Computed values

When GaEt3 adsorbed on bare Pt(111) (coverage 0.94 per nm², reacted: split into GaC2H5 (on Pt) and 2 × C2H5 (on Pt), 2 Ga-C bonds opened) is calculated with rev-vdW-DF2 (remark: the same calculation in r2SCAN+rVV10 missed its lab check; other products may be lower), the energy of reactive adsorption from the gas phase, negative for exothermic adsorption is -3.98 eV.

We ran HSE06-D3//r²SCAN+rVV10 on SiMe3Cl adsorbed on a free monolayer of MoS2, with one top S in 16 missing (coverage 0.72 × 10¹⁴ cm⁻², molecular state) (remark: not checked against measurements) and found that its adsorbate binding energy Eb (more negative = stronger binding) is -0.65 eV.

When an O atom (neighbours Ga at 1.85 Å (which has 4 O), Ga at 1.99 Å (5 O), In at 2.24 Å (6 O), In at 2.47 Å (6 O); 2.54 Å from the defect) at an O vacancy (charge +2; the missing O was bonded to 1 In and 2 Ga; nearest metals Ga at 2.1 Å, In at 2.4 Å, Ga at 2.5 Å, Ga at 3.2 Å and Ga at 3.4 Å) in a-InGaZnO (In:Ga:Zn = 1:2:1) (broadened by 1 eV, energy scale aligned to the experimental peak of ZnO) is calculated with r²SCAN with half a core hole (remark: not checked against measurements; a learned potential made the glass), the X-ray absorption cross-section σ at O K-edge peak 1 of 3 is 1.20 Mb, the absolute height of the 2nd of 3 peaks in the oxygen K-edge absorption spectrum is 0.94 Mb and the oxygen K-edge X-ray absorption cross section at peak 3 of 3 is 0.40 Mb.

We ran r2SCAN on Rh-site Cu at the [1-10] symmetric tilt Σ3 (112) grain boundary in CsCl-type RhAl (solute replacing Rh at 1.4 Å from the GB plane, coverage of 1 atom per 0.87 nm²) (remark: not checked against measurements) and found that its energy of the segregated solute minus that of the solute on a substitutional site in bulk RhAl is -0.75 eV.

When the reaction [C6H6N]* + HfI4 → I* + [C6H6N]HfI3 at a full inhibitor layer of aniline (bound by aniline + OH* → C6H6N* + H2O; 4.2 per nm²) on amorphous HfO2 with 6.7 OH per 100 Å² of surface (A = 1.19 nm², P = 10 Pa) is calculated with transition-state theory on ωB97M-V//r²SCAN+rVV10 (remark: not checked against measurements; from a constrained structure, not a true saddle; one patch of a glass that a learned potential made; with estimated vibrations), the log₁₀ of the net reaction rate per surface site (s⁻¹) at 150 °C, side reactions ignored is -5.8, the log₁₀ of the net reaction rate per surface site (s⁻¹) at 250 °C, side reactions ignored is -5.1 and the log₁₀ of the net reaction rate per surface site (s⁻¹) at 350 °C, side reactions ignored is -4.6.

We ran transition-state theory with Eckart tunneling on PW6B95-D3(BJ)//ωB97X-D3(BJ) on the gas-phase reaction Si(CH3)3(OCH3) + C6H5OH → Si(CH3)3(OC6H5) + CH3OH (second reactant: a molecular model of a phenolic hydroxyl; surface modeled: an oxidised carbon mask, or a resist) (remark: not checked against measurements) and found that its common logarithm of the high-pressure limiting rate coefficient in cm³ molecule⁻¹ s⁻¹ at 100 °C is -32.6, its common logarithm of the high-pressure limiting rate coefficient in cm³ molecule⁻¹ s⁻¹ at 200 °C is -29.2, its common logarithm of the high-pressure limiting rate coefficient in cm³ molecule⁻¹ s⁻¹ at 300 °C is -26.9 and its common logarithm of the high-pressure limiting rate coefficient in cm³ molecule⁻¹ s⁻¹ at 400 °C is -25.3.

We ran B2GP-PLYP-D3(BJ)//ωB97X-D3(BJ) on the electron-induced heterolytic cleavage YCl3(AsH3) → YCl2(AsH3)⁺ + Cl⁻ in the gas phase (remark: not checked against measurements) and found that its thermochemical reaction threshold ΔE(0 K) is 7.82 eV.

We ran optB88-vdW//rev-vdW-DF2 on AlHCl2 adsorbed on Co(0001) (remark: the same calculation in rev-vdW-DF2 missed its lab check; a bond is so stretched that an adsorbate may be little more than its pieces; some starts fell apart, so it may be short-lived) and found that its adsorption energy ΔE_ads (exothermic negative) is -1.73 eV and its formation energy, ΔE_form, using solid Al, HCl gas and H2 gas as references is -3.64 eV.

When the transition state in the aqueous oxidation of the Si-Ge bond of SiH3-GeH3 (a cluster model of SiGe) by peracetic acid (3 further explicit waters, etchant at 1 mol/L, one-step oxidation; at this point: Si-O forms, Ge-O forms, Si-Ge breaks, O-O breaks and H transfer) is calculated with ωB97M-V/SMD//B3LYP-D4, the Wiberg bond order (WBO) of the silicon–germanium bond to the leaving group is 0.75, the IAO net charge q(Si) of the central atom is 0.65 e, the IAO-derived partial atomic charge on the Ge being displaced is 0.17 e and the Si-O WBO (bond being formed) is 0.41.

We ran r²SCAN + T-matrix and Boltzmann transport on substitutional hydrogen on the phosphorus site in zinc-blende indium phosphide (q = +2, H relaxed off-site, no electron–phonon scattering, defect density 1e20 cm⁻³) (remark: this method missed its lab check on dopants that give free carriers; the defect's scattering is probably a little low) and found that its mean defect scattering rate of 0.5 THz phonons is 0.35 ns⁻¹, its mean defect scattering rate of 1 THz phonons is 12 ns⁻¹, its mean defect scattering rate of 1.5 THz phonons is 120 ns⁻¹, its mean defect scattering rate of 2 THz phonons is 74 ns⁻¹ and its mean defect scattering rate of 3 THz phonons is 82 ns⁻¹.

When the reactant complex of the gas-phase ligand exchange Ru(EtCp)2 + AlCl3 → Ru(EtCp)Cl + Al(EtCp)Cl2 (spin singlet) is calculated with PBE0-D3(BJ)//ωB97X-D3(BJ) (remark: not checked against measurements), the enthalpy relative to the separated reactants at 298 K is -77.8 kJ mol⁻¹.

When the gas-phase dissociative ionization e⁻ + SiH2Br2 → SiH2Br + Br⁺ + 2 e⁻ is calculated with ωB97M-V//ωB97X-D3(BJ) (remark: not checked against measurements), the thermochemical reaction threshold ΔE(0 K) is 15.62 eV.